{"compound": "Σ5 (310)[001] symmetric tilt coincidence-site-lattice boundary in CsCl-type IrAl with Ta occupying the Ir site", "system": "ground-state solute position, one solute per 0.85 nm² of boundary", "method": "r²SCAN", "d_min(Ta-Al) at the Ta solute [angstrom]": 2.72, "d_min(Ta-Ir) at the Ta solute [angstrom]": 2.77, "Bader charge of the Ta solute [e]": 0.54, "magnetic moment of the Ta solute (Hirshfeld) [μ_B]": 0.33, "Voronoi cell volume of the Ta solute [Å³]": 16.6}